Computed values

orthorhombic Rb4O8I3Cl (Imm2, #44) by HSE => average distance from I to its 2 nearest neighbors 1.859 Å
Ag3I2ClBr6 (C2/m) by r²SCAN => average distance from I to its 2 nearest neighbors 2.728 Å, average distance from Cl to its 2 nearest neighbors 2.486 Å